* substitutional P at a top-layer Ru site of Al/Ru-terminated RuAl(110): RPBE on rescaled rev-vdW-DF2 geometries (remark: the same calculation in rev-vdW-DF2 missed its lab check on pure metals) energy change on replacing one ruthenium atom with phosphorus drawn from gaseous PH3 less 3/2 H2, the removed atom going to solid ruthenium -0.47 eV, segregation energy E_seg with respect to the same type of site at a depth of 4.2 Å (negative if this site is favoured) -1.62 eV